Calculated properties

Ta2Si(101) on top of BaCu2O2(112) | r2SCAN+rVV10 | shortest distance across 1.89 Å | interface dipole 0.54 eV
Ni(100) on top of SiS2(010) | r2SCAN+rVV10 | shortest distance across 2.19 Å | interface dipole -0.40 eV
TiIr3(110) on top of Ca2SnO4(101) | r2SCAN+rVV10 | shortest distance across 1.85 Å | interface dipole 0.72 eV
Pd4Se(001) on top of Cu2ZnSnS4(100) | r2SCAN+rVV10 | shortest distance across 2.27 Å
Fddd RuAl2(001) on Pn-3m SiC2N4(111) | r2SCAN+rVV10 | shortest distance across 2.02 Å
Mn2Au(001) on top of AgInO2(01-12) | r2SCAN+rVV10 | shortest distance across 1.93 Å | interface dipole -0.68 eV
Im-3m Ta(110) on P-62m TaN(11-20) | r2SCAN+rVV10 | shortest distance across 2.03 Å
TiSi2(021) (Cmcm) on top of SnS(100) | r2SCAN+rVV10 | shortest distance across 2.56 Å | interface dipole 0.65 eV